Task: estimate the HSE06+SOC result for conduction electrons in beta-magnesium molybdate [C2/m, No. 12].
Answer: Seebeck coefficient S at T = 900 K and doping concentration 1e+18 cm⁻³ -805 μV/K, Seebeck coefficient S at T = 900 K and doping concentration 1e+19 cm⁻³ -607 μV/K, Seebeck coefficient S at T = 900 K and doping concentration 1e+20 cm⁻³ -409 μV/K and Seebeck coefficient S at T = 900 K and doping concentration 1e+21 cm⁻³ -215 μV/K